Calculated properties

Compound & System & Theory & Remark & ³³S Fermi contact hyperfine coupling [MHz] & Uniaxial hyperfine constant (A∥ − a)/2 of sulfur-33 [MHz] \\
\hline
2H-aluminum nitride & S–Ti complex (SN–TiAl), charge +1, spin 1/2, about Cs symmetry, nucleus: S with 3 Al at 2.21 Å and 1 Ti at 2.36 Å, part of the defect, 2.36 Å from the atom with the most spin & r2SCAN on HSE06 geometries & the isotropic part lacks core polarization & -7.99 & -0.53 \\